DFT results

formula	space group	functional	density of states within about 0.2 eV of the Fermi energy [states/eV per atom]
HfZrVN$_{3}$	Imm2	PBE	0.413
Hf2Ti3C5	R-3m	r2SCAN	0.132